CaPd3B (Pm-3m) / HSE06 / calculated band gap: 0.0 eV
LaLi2BiS4 (lanthanum lithium bismuth sulfide) (P2/m, #10) / MACE-MPA-0 (machine-learned potential) / formation energy from the elements: -1.3 eV per atom